Calculated properties

Crystal	Space group	Theory	Result
hexagonal Ti₂Ge	P6̄2m, No. 189	r2SCAN-L	electronic DOS in a window of about ±0.2 eV centered on the Fermi energy 0.607 states/eV per atom
monoclinic ScAlN₂	C2/m, No. 12	r2SCAN	lowest zone-centre optic mode frequency (negative when imaginary) 206.5 1/cm